Simulation summary

zinc actinium oxide (ZnAc<sub>2</sub>O<sub>4</sub>) (I4/mmm, No. 139) was studied in MACE-MPA-0 (machine-learned potential), where its lowest Γ-point phonon frequency excluding acoustic modes (imaginary reported as negative) equals 28.17 cm-1. D022 MoNi<sub>3</sub> was studied in MACE-MPA-0 (machine-learned potential), where its bulk modulus B<sub>0</sub> equals 254 GPa.